{"compound": "methylated a-SiO2 slab modeling SiOCH, bearing 2.8 Si-CH3 groups and 1.4 OH groups per nm²", "system": "H2 adsorbed on a full inhibitor layer of acetic acid (bound by AcOH + OH* → C2H3O2* + H2O; 0.7 per nm²), 1.45 nm² supercell", "method": "r2SCAN+rVV10", "remark": "this method missed its lab check on layers' densities and losses; one patch of a glass that a learned potential made; the slab may have a lower form", "molecular adsorption energy (negative if bound) [eV]": -0.07}
{"compound": "a free-standing (111) film of 5 cation layers cut from polar orthorhombic (Pca21) HfO2", "system": "polar axis c, at +1.5% biaxial strain, with 1 × (OH⁻ added on the positive face and H⁺ added on the negative face) per 46 Å² cell", "method": "PBEsol on r2SCAN+rVV10 geometries", "remark": "not checked against measurements", "surface energy (mean of both faces, relative to the equally strained crystal and free H2O at 0 K) [J/m²]": 1.08, "energy relative to the bulk monoclinic (P21/c) phase without strain and free H2O at 0 K [meV per cation]": 388.5, "energy of the equally strained crystal that it was cut from relative to the bulk monoclinic (P21/c) phase without strain [meV per cation]": 76.9, "energy change from the bare film (per pair of charges put on the faces, taking up H2O, negative if favorable) [eV]": -2.155}
{"compound": "Hf0.5Zr0.5O2:(La,W) in the polar Pca2₁ phase, on 12.5% and 6.25% of cation sites respectively", "system": "relaxed lattice parameters and positions (zero stress), one Hf13Zr13La4W2O64 SQS, no configurational averaging", "method": "DFT (LDA)", "remark": "not checked against measurements", "Hill bulk modulus [GPa]": 194, "Hill shear modulus [GPa]": 83}
{"compound": "calcium- and silicon-codoped wurtzite AlN, with 16.7% and 16.7% of cation sites occupied, respectively", "system": "(0001) growth plane, -3% biaxial strain, one quasi-random Al32Ca8Si8N48 simulation cell, free of domain walls", "method": "r2SCAN+rVV10", "remark": "not checked against measurements", "elastic constant C11 [GPa]": 349, "elastic constant C12 [GPa]": 158, "elastic constant C13 [GPa]": 106, "elastic constant C33 [GPa]": 347, "elastic constant C44 [GPa]": 79}
{"compound": "ring-opening of surface-bound cyclo[CCCHCHCH] into CCHCHCHC* on the aluminum/cobalt-terminated (110) facet of CoAl", "method": "r2SCAN+rVV10//rev-vdW-DF2", "remark": "the same calculation in rev-vdW-DF2 missed its lab check; the slab's lower magnetic state isn't used", "activation barrier from the adsorbed reactant [eV]": 0.56}
{"compound": "lithium monoboride (LiB)", "space_group": "P63/mmc, hexagonal", "method": "DFT-HSE06", "remark": "not checked against measurements; the lattice has imaginary phonons at 295 K in one or more functionals", "product ρλ of resistivity and mean free path (constant mean free path, along a) [×10⁻¹⁶ Ω m²]": 61.1, "product ρλ of resistivity and mean free path (constant mean free path, along c) [×10⁻¹⁶ Ω m²]": 7.60, "product ρλ of resistivity and mean free path (constant mean free path, averaged over directions) [×10⁻¹⁶ Ω m²]": 18.3}
{"compound": "silicon (Si)", "system": "divacancy, charge +1, spin 1/2, about C2h symmetry, nucleus: Si with 4 Si at 2.35 to 2.37 Å, 5.91 Å from the atom with the most spin, mean of 4 alike", "method": "DFT-HSE06", "remark": "the ground state is unsure; not the lowest state that a search found; the isotropic part lacks core polarization", "principal ²⁹Si hyperfine value (smallest in size) [MHz]": -6.29, "principal ²⁹Si hyperfine value (middle in size) [MHz]": -6.83, "principal ²⁹Si hyperfine value (largest in size) [MHz]": -10.4}
{"compound": "thermal ALD cycle CoCl2 / purge / HCHO / purge for Co on Co(0001)", "system": "doses: 10 Pa for 2 s then 100 Pa for 10 s, with 5 s purges", "method": "a mean-field microkinetic model on r2SCAN+rVV10//rev-vdW-DF2 (worse than guessing on published processes)", "remark": "this model missed its lab check; growth may be false or begin too cold, as the functionals may put it too far downhill; saturation is unsure, as dense layers rebuild the surface; no growth of Co, with solid C favoured; that may be false, as this functional puts deposition too far uphill", "net Co growth per cycle (400 °C) [atoms/nm²]": 0.092}
{"compound": "non-crystalline RuO2 skin on Ru(0001) carrying 3.8 OH groups per nm² (native oxide of ruthenium, modelled)", "system": "reaction O-H* + HfCl4 → O-HfCl3* + HCl at a full inhibitor layer of (dimethylamino)trimethylsilane (bound by SiMe3(NMe2) + H* → SiC3H9* + C2H7N; 2.5 per nm²), 1.57 nm² surface unit cell, gas-phase pressure of 10 Pa", "method": "transition-state theory on rev-vdW-DF2//r2SCAN+rVV10", "remark": "not checked against measurements; from a constrained structure, not a true saddle; its electronic state is in doubt; one patch of a glass that a learned potential made; other bonds change too; the inhibitors move aside, over an unknown barrier; the top may be a constrained point on the way into the layer; with estimated vibrations", "Arrhenius activation energy of the reaction from the adsorbed state (250 °C) [eV]": 0.93, "log10 of the rate constant of the reaction from the adsorbed state in s⁻¹ (250 °C)": 3.1, "log10 of the reaction probability per collision (250 °C)": -13.4}
{"compound": "gaseous LaCp3(NMe3)", "method": "PBE0-D3(BJ)", "shortest La-C distance (centre to ligand) [Å]": 2.817, "longest La-C distance (centre to ligand) [Å]": 2.878, "La-N distance (centre to ligand) [Å]": 2.830, "intrinsic atomic orbital charge on the central La [e]": 1.09, "Bader charge on the central La [e]": 1.89}
{"compound": "LuAgSn", "space_group": "P63mc, hexagonal", "system": "r²SCAN geometry", "method": "LAK", "mean Fermi velocity [×10⁵ m/s]": 6.36}
{"compound": "CH3CNHCH2 adsorbed on Ru(0001)", "method": "RPBE//rev-vdW-DF2", "remark": "the same calculation in rev-vdW-DF2 missed its lab check", "formation energy (against CH4(g), NH3(g) and H2(g)) [eV]": 3.91}
{"compound": "strontium- and tin-codoped wurtzite GaN, with 4.17% and 4.17% of cation sites occupied, respectively", "system": "zero external stress, random alloy modelled by one Ga44Sr2Sn2N48 SQS, no domain walls", "method": "r2SCAN+rVV10", "remark": "this method missed its lab check", "piezoelectric constant d33 [pm/V]": 3.3, "piezoelectric constant d31 [pm/V]": -1.7, "piezoelectric constant d15 [pm/V]": -3.9, "piezoelectric constant d33,f of a clamped film (along c) [pm/V]": 2.38}
{"compound": "clean TiN(100) surface", "system": "reaction C2H3O2* → C2H3O* + O* at a full inhibitor layer of acetic acid (bound by AcOH → C2H3O2* + ½ H2; 5.6 per nm²), 1.78 nm² supercell", "method": "optB88-vdW//r2SCAN+rVV10", "remark": "r2SCAN+rVV10 missed its lab check on layers' densities and losses", "activation barrier [eV]": 2.22}
{"compound": "amorphous Al2O3 with 7.2 OH/nm²", "system": "reaction O-H* + hexyne → O-(hexyne·H)* (hexyne = 3-hexyne), 1.11 nm² supercell", "method": "HSE06-D3(BJ)//r2SCAN+rVV10", "remark": "r2SCAN+rVV10 missed its lab check on barriers; a lower path may exist; includes a surface proton's move; one patch of a glass that a learned potential made; the slab has a lower form", "activation barrier (from the adsorbed state) [eV]": 1.94}
{"compound": "amorphous InGaZnO4 (cooled at 3 K/ps)", "system": "Ga atom (neighbours O at 1.82, 1.82 and 1.85 Å; nearest metal Ga at 2.90 Å; 2.4 Å from the defect) at an O vacancy holding one H (charge 0; as H on metal; the missing O was bonded to 1 In, 1 Ga and 1 Zn; nearest metals Zn at 1.7 Å, In at 2.0 Å, Ga at 2.4 Å, Ga at 3.4 Å and Ga at 3.6 Å)", "method": "LAK on r2SCAN geometries", "remark": "a learned potential made the glass; this form is never the stable one in HSE06", "net s spin on the atom (in its PAW sphere) [electrons]": 0.039, "net p spin on the atom (in its PAW sphere) [electrons]": 0.063, "net d spin on the atom (in its PAW sphere) [electrons]": 0.018}